Crystal, Method, Reaction energy ΔEr with CF• [eV]
(H3C)3Si-OCH3, "ωB97M-V (Psi4, def2-TZVPD, basis: def2-QZVPPD)", -3.305